Calculated properties

Q: What does HSE06 on r2SCAN geometries give for an H atom (neighbours In at 1.80 Å (which has 4 O), In at 2.02 Å (5 O); nearest O at 2.62 and 2.74 Å) at interstitial H (charge -1; as H on metal; nearest metals In at 1.8 Å, In at 2.0 Å, Ga at 3.1 Å, Ga at 3.5 Å and Ga at 3.7 Å) in a-In-Ga-O (cation ratio In:Ga = 1:1) (remark: such values missed their lab check, which had only other elements; a learned potential made the glass; usually not the lowest form at this charge)?
A: The quadrupole coupling C_Q of ²H is 0.078 MHz and the field-gradient asymmetry η is 0.03.

Task: estimate the DFT (r2SCAN) result for an H atom (of a hydroxyl; nearest O at 0.968 and 2.55 Å; its O has In at 2.26 Å (which has 6 O), Zn at 2.34 Å (5 O), Zn at 2.42 Å (5 O), In at 2.64 Å (6 O)) at interstitial H (charge -1; as a hydroxyl; nearest metals In at 2.5 Å, Zn at 2.6 Å, In at 2.7 Å, In at 2.7 Å and Zn at 2.8 Å) in a-In–Ga–Zn–O with cation ratio In:Ga:Zn = 1:2:1 (remark: such values missed their lab check, which had only other elements; a learned potential made the glass; it may ionize in a larger cell; metals trap two of the electrons, and in HSE06 such forms are almost never as stable as charge +1; includes a lasting rearrangement of the glass).
Answer: quadrupole coupling C_Q of ²H 0.295 MHz and field-gradient asymmetry η 0.04

Task: estimate the LAK on r2SCAN geometries result for an H atom (of a hydroxyl; nearest O at 0.971 and 2.16 Å; its O has Ga at 1.85 Å (which has 4 O), Zn at 1.97 Å (4 O)) at interstitial H (charge +1; as a hydroxyl; nearest metals Ga at 2.4 Å, Zn at 2.6 Å, Ga at 2.7 Å, Zn at 2.9 Å and Ga at 3.1 Å) in a-Ga-Zn-O (cation ratio Ga:Zn = 1:1) (remark: such values missed their lab check, which had only other elements; a learned potential made the glass).
Answer: quadrupole coupling C_Q of ²H 0.277 MHz and field-gradient asymmetry η 0.06

Task: estimate the HSE06 on r2SCAN geometries result for an H atom (of a hydroxyl; nearest O at 0.988 and 2.54 Å; its O has Zn at 2.05 Å (which has 4 O), In at 2.16 Å (5 O), In at 2.51 Å (6 O); H at 1.59 Å) at two interstitial H from a split H2 (charge 0; as one H on metal and a hydroxyl; the metals nearest to either H are Zn at 1.7 Å, Zn at 1.8 Å, Zn at 2.2 Å, In at 2.6 Å and In at 2.8 Å) in a-In–Ga–Zn–O with cation ratio In:Ga:Zn = 2:1:3 (remark: such values missed their lab check, which had only other elements; a learned potential made the glass).
Answer: quadrupole coupling C_Q of ²H 0.234 MHz and field-gradient asymmetry η 0.07

Q: What does DFT (r2SCAN) give for an H atom (of a hydroxyl; nearest O at 0.971 and 2.42 Å; its O has In at 2.22 Å (which has 5 O), Ga at 2.22 Å (6 O), In at 2.43 Å (6 O)) at interstitial H (charge +1; as a hydroxyl; nearest metals In at 2.6 Å, Ga at 2.6 Å, In at 2.7 Å, In at 2.8 Å and In at 3.5 Å) in a-In-Ga-O (cation ratio In:Ga = 2:1) (remark: such values missed their lab check, which had only other elements; a learned potential made the glass)?
A: The quadrupole coupling C_Q of ²H is 0.287 MHz and the field-gradient asymmetry η is 0.01.

Q: What does HSE06 on r2SCAN geometries give for an H atom (neighbours Zn at 1.65 Å (which has 3 O), Zn at 1.66 Å (3 O); nearest O at 2.86 and 2.92 Å) at an O vacancy holding one H (charge +1; as H on metal; the missing O was bonded to 1 Ga and 3 Zn; nearest metals Zn at 1.8 Å, Zn at 1.9 Å, Zn at 2.8 Å, Ga at 3.0 Å and Zn at 3.2 Å) in a-Ga-Zn-O (cation ratio Ga:Zn = 1:2) (remark: such values missed their lab check, which had only other elements; a learned potential made the glass; includes a lasting rearrangement of the glass; the sign means little, as η is near 1)?
A: The quadrupole coupling C_Q of ²H is -0.048 MHz and the field-gradient asymmetry η is 0.92.

Task: estimate the LAK on r2SCAN geometries result for an H atom (neighbours Ga at 1.71 Å (which has 4 O), Zn at 1.74 Å (4 O); nearest O at 2.56 and 2.57 Å) at interstitial H (charge -1; as H on metal; nearest metals Ga at 1.7 Å, Zn at 1.7 Å, Ga at 3.0 Å, Ga at 3.1 Å and Ga at 3.2 Å) in a-Ga-Zn-O (cation ratio Ga:Zn = 5:1) (remark: such values missed their lab check, which had only other elements; a learned potential made the glass; usually not the lowest form at this charge; includes a lasting rearrangement of the glass).
Answer: quadrupole coupling C_Q of ²H 0.071 MHz and field-gradient asymmetry η 0.14

Task: estimate the LAK on r2SCAN geometries result for an H atom (neighbours In at 1.88 Å (which has 4 O), In at 2.07 Å (5 O); nearest O at 2.60 and 2.75 Å) at an O vacancy holding one H (charge +1; as H on metal; the missing O was bonded to 4 In; nearest metals In at 2.0 Å, In at 2.2 Å, In at 2.4 Å, In at 2.6 Å and In at 3.3 Å) in a-In-Ga-O (cation ratio In:Ga = 3:1) (remark: such values missed their lab check, which had only other elements; a learned potential made the glass).
Answer: quadrupole coupling C_Q of ²H 0.045 MHz and field-gradient asymmetry η 0.28

Task: estimate the HSE06 on r2SCAN geometries result for an H atom (of a hydroxyl; nearest O at 1.007 and 1.60 Å; its O has Zn at 1.98 Å (which has 4 O), Zn at 2.00 Å (4 O), In at 2.20 Å (5 O)) at interstitial H (charge +1; as a hydroxyl; nearest metals Zn at 2.4 Å, Zn at 2.4 Å, In at 2.6 Å, Ga at 2.7 Å and In at 2.9 Å) in a-In–Ga–Zn–O with cation ratio In:Ga:Zn = 5:1:6 (remark: such values missed their lab check, which had only other elements; a learned potential made the glass).
Answer: quadrupole coupling C_Q of ²H 0.175 MHz and field-gradient asymmetry η 0.05

Task: estimate the HSE06 on r2SCAN geometries result for an H atom (neighbours Ga at 1.71 Å (which has 4 O), In at 1.95 Å (5 O); nearest O at 2.44 and 2.73 Å; H at 2.10 Å) at an O vacancy holding two H (charge 0; as two H on metals; the missing O was bonded to 1 In and 2 Ga; nearest metals Ga at 2.1 Å, In at 2.1 Å, Ga at 2.4 Å, Ga at 3.2 Å and In at 3.7 Å) in a-In–Ga–Zn–O with cation ratio In:Ga:Zn = 3:2:1 (remark: such values missed their lab check, which had only other elements; a learned potential made the glass).
Answer: quadrupole coupling C_Q of ²H 0.061 MHz and field-gradient asymmetry η 0.32

Q: What does LAK on r2SCAN geometries give for an H atom (neighbours In at 1.82 Å (which has 5 O), Zn at 2.10 Å (4 O); nearest O at 2.61 and 2.80 Å) at an O vacancy holding one H (charge -1; as H on metal; the missing O was bonded to 1 In and 3 Zn; nearest metals Zn at 2.2 Å, Zn at 2.2 Å, Zn at 2.2 Å, In at 2.3 Å and Zn at 2.7 Å) in amorphous In-Zn oxide (In:Zn = 1:1) (remark: such values missed their lab check, which had only other elements; a learned potential made the glass; it may ionize in a larger cell; metals trap two of the electrons, and in HSE06 such forms are almost never as stable as charge +1)?
A: The quadrupole coupling C_Q of ²H is 0.050 MHz and the field-gradient asymmetry η is 0.12.

Q: What does LAK on r2SCAN geometries give for an H atom (neighbours Zn at 1.56 Å (which has 3 O); nearest O at 2.68 and 2.76 Å) at interstitial H (charge -1; as H on metal; nearest metals Zn at 1.6 Å, Ga at 2.6 Å, Zn at 2.7 Å, Zn at 3.0 Å and Ga at 3.0 Å) in a-Ga-Zn-O (cation ratio Ga:Zn = 1:5) (remark: such values missed their lab check, which had only other elements; a learned potential made the glass; usually not the lowest form at this charge; includes a lasting rearrangement of the glass)?
A: The quadrupole coupling C_Q of ²H is 0.067 MHz and the field-gradient asymmetry η is 0.07.

Task: estimate the LAK on r2SCAN geometries result for an H atom (of a hydroxyl; nearest O at 0.973 and 2.21 Å; its O has Zn at 2.10 Å (which has 4 O), In at 2.25 Å (5 O), In at 2.28 Å (6 O)) at interstitial H (charge -1; as a hydroxyl; nearest metals Zn at 2.3 Å, In at 2.6 Å, In at 2.6 Å, Zn at 2.9 Å and In at 3.0 Å) in a-In–Ga–Zn–O with cation ratio In:Ga:Zn = 4:1:1 (remark: such values missed their lab check, which had only other elements; a learned potential made the glass; it may ionize in a larger cell; metals trap two of the electrons, and in HSE06 such forms are almost never as stable as charge +1).
Answer: quadrupole coupling C_Q of ²H 0.285 MHz and field-gradient asymmetry η 0.03

Q: What does HSE06 on r2SCAN geometries give for an H atom (neighbours Ga at 1.61 Å (which has 3 O), In at 2.32 Å (5 O); nearest O at 2.54 and 2.80 Å) at an O vacancy holding two H (charge 0; as two H on metals; the missing O was bonded to 1 In and 2 Ga; nearest metals Ga at 1.8 Å, In at 2.2 Å, Ga at 2.4 Å, Ga at 3.4 Å and Ga at 3.8 Å) in a-In–Ga–Zn–O with cation ratio In:Ga:Zn = 2:3:1 (remark: such values missed their lab check, which had only other elements; a learned potential made the glass)?
A: The quadrupole coupling C_Q of ²H is 0.071 MHz and the field-gradient asymmetry η is 0.26.

Q: What does LAK on r2SCAN geometries give for an H atom (neighbours Ga at 1.59 Å (which has 3 O), Ga at 2.15 Å (4 O); nearest O at 2.50 and 2.64 Å) at an O vacancy holding one H (charge +1; as H on metal; the missing O was bonded to 3 Ga; nearest metals Ga at 2.0 Å, Ga at 2.0 Å, Ga at 2.2 Å, Ga at 3.1 Å and Ga at 3.3 Å) in Ga2O3 in the amorphous phase (remark: such values missed their lab check, which had only other elements; a learned potential made the glass)?
A: The quadrupole coupling C_Q of ²H is 0.072 MHz and the field-gradient asymmetry η is 0.20.

Task: estimate the DFT (r2SCAN) result for an H atom (neighbours Zn at 1.71 Å (which has 3 O), Ga at 1.74 Å (4 O); nearest O at 2.51 and 2.58 Å) at interstitial H (charge -1; as H on metal; nearest metals Zn at 1.7 Å, Ga at 1.7 Å, Zn at 2.6 Å, Ga at 3.2 Å and In at 3.3 Å) in a-In–Ga–Zn–O with cation ratio In:Ga:Zn = 1:1:2 (remark: such values missed their lab check, which had only other elements; a learned potential made the glass; usually not the lowest form at this charge; includes a lasting rearrangement of the glass).
Answer: quadrupole coupling C_Q of ²H 0.046 MHz and field-gradient asymmetry η 0.77

Task: estimate the LAK on r2SCAN geometries result for an H atom (neighbours Zn at 1.62 Å (which has 3 O), In at 1.90 Å (5 O); nearest O at 2.70 and 2.80 Å) at interstitial H (charge -1; as H on metal; nearest metals Zn at 1.6 Å, In at 1.9 Å, Zn at 2.5 Å, Ga at 3.5 Å and Ga at 3.5 Å) in InGaZnO4 in the amorphous phase (remark: such values missed their lab check, which had only other elements; a learned potential made the glass; usually not the lowest form at this charge).
Answer: quadrupole coupling C_Q of ²H 0.084 MHz and field-gradient asymmetry η 0.16

Task: estimate the LAK on r2SCAN geometries result for an H atom (of a hydroxyl; nearest O at 1.015 and 1.61 Å; its O has In at 2.14 Å (which has 5 O), In at 2.27 Å (6 O), In at 2.42 Å (6 O)) at interstitial H (charge +1; as a hydroxyl; nearest metals In at 2.5 Å, In at 2.6 Å, In at 2.7 Å, In at 2.8 Å and In at 2.9 Å) in In2O3 in the amorphous phase (remark: such values missed their lab check, which had only other elements; a learned potential made the glass).
Answer: quadrupole coupling C_Q of ²H 0.156 MHz and field-gradient asymmetry η 0.08

Q: What does HSE06 on r2SCAN geometries give for an H atom (of a hydroxyl; nearest O at 1.043 and 1.42 Å; its O has In at 2.01 Å (which has 5 O), In at 2.16 Å (6 O), In at 2.49 Å (5 O)) at interstitial H (charge +1; as a hydroxyl; nearest metals In at 2.5 Å, In at 2.6 Å, In at 2.6 Å, In at 2.7 Å and In at 3.2 Å) in a-In–Ga–Zn–O with cation ratio In:Ga:Zn = 10:1:1 (remark: such values missed their lab check, which had only other elements; a learned potential made the glass)?
A: The quadrupole coupling C_Q of ²H is 0.112 MHz and the field-gradient asymmetry η is 0.09.

Task: estimate the DFT (r2SCAN) result for an H atom (neighbours Zn at 1.67 Å (which has 3 O), In at 1.97 Å (6 O); nearest O at 2.64 and 2.68 Å) at interstitial H (charge -1; as H on metal; nearest metals Zn at 1.7 Å, In at 2.0 Å, Zn at 2.8 Å, In at 3.3 Å and Zn at 3.4 Å) in a-In–Ga–Zn–O with cation ratio In:Ga:Zn = 1:1:4 (remark: such values missed their lab check, which had only other elements; a learned potential made the glass; usually not the lowest form at this charge).
Answer: quadrupole coupling C_Q of ²H 0.065 MHz and field-gradient asymmetry η 0.14

Q: What does LAK on r2SCAN geometries give for an H atom (of a hydroxyl; nearest O at 0.987 and 1.68 Å; its O has Ga at 1.84 Å (which has 4 O), In at 2.10 Å (6 O)) at interstitial H (charge -1; as a hydroxyl; nearest metals Ga at 2.2 Å, In at 2.6 Å, Ga at 2.8 Å, Ga at 2.8 Å and Ga at 3.1 Å) in a-In-Ga-O (cation ratio In:Ga = 1:5) (remark: such values missed their lab check, which had only other elements; a learned potential made the glass; metals trap two of the electrons, and in HSE06 such forms are almost never as stable as charge +1; includes a lasting rearrangement of the glass)?
A: The quadrupole coupling C_Q of ²H is 0.218 MHz and the field-gradient asymmetry η is 0.10.

Task: estimate the HSE06 on r2SCAN geometries result for an H atom (neighbours Zn at 1.67 Å (which has 4 O), In at 1.82 Å (5 O); nearest O at 2.44 and 2.55 Å) at interstitial H (charge -1; as H on metal; nearest metals Zn at 1.7 Å, In at 1.8 Å, Ga at 2.8 Å, Ga at 2.9 Å and Ga at 3.4 Å) in a-In–Ga–Zn–O with cation ratio In:Ga:Zn = 1:4:1 (remark: such values missed their lab check, which had only other elements; a learned potential made the glass; usually not the lowest form at this charge).
Answer: quadrupole coupling C_Q of ²H 0.079 MHz and field-gradient asymmetry η 0.17

Task: estimate the HSE06 on r2SCAN geometries result for an H atom (of a hydroxyl; nearest O at 0.965 and 2.69 Å; its O has Zn at 2.13 Å (which has 5 O), In at 2.21 Å (6 O), Zn at 2.21 Å (5 O)) at interstitial H (charge -1; as a hydroxyl; nearest metals In at 2.7 Å, Zn at 2.7 Å, Zn at 2.7 Å, Ga at 2.9 Å and Zn at 3.0 Å) in a-In–Ga–Zn–O with cation ratio In:Ga:Zn = 2:1:2 (remark: such values missed their lab check, which had only other elements; a learned potential made the glass; metals trap two of the electrons, and in HSE06 such forms are almost never as stable as charge +1; includes a lasting rearrangement of the glass).
Answer: quadrupole coupling C_Q of ²H 0.312 MHz and field-gradient asymmetry η 0.04

Task: estimate the LAK on r2SCAN geometries result for an H atom (of a hydroxyl; nearest O at 1.003 and 1.63 Å; its O has In at 2.20 Å (which has 5 O), In at 2.22 Å (5 O), In at 2.40 Å (6 O)) at interstitial H (charge +1; as a hydroxyl; nearest metals In at 2.6 Å, Ga at 2.7 Å, In at 2.7 Å, In at 2.8 Å and In at 2.8 Å) in a-In–Ga–Zn–O with cation ratio In:Ga:Zn = 3:1:1 (remark: such values missed their lab check, which had only other elements; a learned potential made the glass).
Answer: quadrupole coupling C_Q of ²H 0.181 MHz and field-gradient asymmetry η 0.09

Q: What does DFT (r2SCAN) give for an H atom (neighbours Zn at 1.65 Å (which has 3 O), In at 1.95 Å (5 O); nearest O at 2.64 and 2.67 Å) at interstitial H (charge -1; as H on metal; nearest metals Zn at 1.7 Å, In at 2.0 Å, Zn at 2.7 Å, In at 2.8 Å and Zn at 2.9 Å) in amorphous In-Zn oxide (In:Zn = 1:2) (remark: such values missed their lab check, which had only other elements; a learned potential made the glass; usually not the lowest form at this charge; includes a lasting rearrangement of the glass)?
A: The quadrupole coupling C_Q of ²H is 0.069 MHz and the field-gradient asymmetry η is 0.06.

Q: What does HSE06 on r2SCAN geometries give for an H atom (of a hydroxyl; nearest O at 1.000 and 1.56 Å; its O has In at 2.14 Å (which has 5 O), In at 2.15 Å (6 O)) at interstitial H (charge -1; as a hydroxyl; nearest metals In at 2.6 Å, In at 2.7 Å, In at 2.7 Å, In at 3.0 Å and In at 3.1 Å) in a-In-Zn-O (cation ratio In:Zn = 5:1) (remark: such values missed their lab check, which had only other elements; a learned potential made the glass; it may ionize in a larger cell; metals trap two of the electrons, and in HSE06 such forms are almost never as stable as charge +1; includes a lasting rearrangement of the glass)?
A: The quadrupole coupling C_Q of ²H is 0.188 MHz and the field-gradient asymmetry η is 0.08.

Task: estimate the LAK on r2SCAN geometries result for an H atom (neighbours In at 1.86 Å (which has 4 O), In at 2.02 Å (5 O); nearest O at 2.75 and 2.78 Å) at an O vacancy holding two H (charge 0; as two H on metals; the missing O was bonded to 2 In, 1 Ga and 1 Zn; nearest metals In at 2.0 Å, In at 2.2 Å, Ga at 2.3 Å, Zn at 2.8 Å and Ga at 3.3 Å) in amorphous In-Ga-Zn oxide (In:Ga:Zn = 3:1:2) (remark: such values missed their lab check, which had only other elements; a learned potential made the glass; includes a lasting rearrangement of the glass).
Answer: quadrupole coupling C_Q of ²H 0.057 MHz and field-gradient asymmetry η 0.20

Q: What does LAK on r2SCAN geometries give for an H atom (neighbours Zn at 1.66 Å (which has 3 O), Zn at 1.77 Å (4 O); nearest O at 2.76 and 2.82 Å) at an O vacancy holding one H (charge -1; as H on metal; the missing O was bonded to 2 In and 2 Zn; nearest metals Zn at 1.7 Å, Zn at 2.0 Å, In at 2.3 Å, In at 2.4 Å and Ga at 3.5 Å) in a-In–Ga–Zn–O with cation ratio In:Ga:Zn = 5:1:3 (remark: such values missed their lab check, which had only other elements; a learned potential made the glass; it may ionize in a larger cell; metals trap two of the electrons, and in HSE06 such forms are almost never as stable as charge +1)?
A: The quadrupole coupling C_Q of ²H is 0.061 MHz and the field-gradient asymmetry η is 0.34.

Q: What does HSE06 on r2SCAN geometries give for an H atom (of a hydroxyl; nearest O at 0.989 and 1.77 Å; its O has In at 2.07 Å (which has 5 O), In at 2.15 Å (6 O)) at interstitial H (charge +1; as a hydroxyl; nearest metals Zn at 2.4 Å, In at 2.6 Å, In at 2.7 Å, In at 2.7 Å and Zn at 3.0 Å) in a-In-Zn-O (cation ratio In:Zn = 2:1) (remark: such values missed their lab check, which had only other elements; a learned potential made the glass; includes a lasting rearrangement of the glass)?
A: The quadrupole coupling C_Q of ²H is 0.218 MHz and the field-gradient asymmetry η is 0.07.

Q: What does DFT (r2SCAN) give for an H atom (neighbours Zn at 1.66 Å (which has 2 O), Zn at 1.69 Å (3 O); nearest O at 2.59 and 2.60 Å) at an O vacancy holding two H (charge 0; as two H on metals; the missing O was bonded to 4 Zn; nearest metals Zn at 1.7 Å, Zn at 2.0 Å, Zn at 2.1 Å, Zn at 2.6 Å and In at 3.1 Å) in a-In-Zn-O (cation ratio In:Zn = 1:5) (remark: such values missed their lab check, which had only other elements; a learned potential made the glass)?
A: The quadrupole coupling C_Q of ²H is 0.045 MHz and the field-gradient asymmetry η is 0.65.

Task: estimate the LAK on r2SCAN geometries result for an H atom (neighbours Zn at 1.63 Å (which has 3 O), Ga at 1.77 Å (4 O); nearest O at 2.35 and 2.54 Å) at an O vacancy holding two H (charge 0; as two H on metals; the missing O was bonded to 2 Ga and 2 Zn; nearest metals Zn at 1.7 Å, Ga at 2.0 Å, Ga at 2.2 Å, Zn at 2.4 Å and Zn at 3.5 Å) in a-Ga-Zn-O (cation ratio Ga:Zn = 2:1) (remark: such values missed their lab check, which had only other elements; a learned potential made the glass).
Answer: quadrupole coupling C_Q of ²H 0.072 MHz and field-gradient asymmetry η 0.24

Q: What does LAK on r2SCAN geometries give for an H atom (of a hydroxyl; nearest O at 0.973 and 1.96 Å; its O has Ga at 1.90 Å (which has 3 O), Ga at 1.94 Å (5 O)) at interstitial H (charge -1; as a hydroxyl; nearest metals Ga at 2.5 Å, Ga at 2.6 Å, In at 2.8 Å, In at 3.0 Å and In at 3.1 Å) in amorphous In-Ga oxide (In:Ga = 1:2) (remark: such values missed their lab check, which had only other elements; a learned potential made the glass; metals trap two of the electrons, and in HSE06 such forms are almost never as stable as charge +1; includes a lasting rearrangement of the glass)?
A: The quadrupole coupling C_Q of ²H is 0.263 MHz and the field-gradient asymmetry η is 0.10.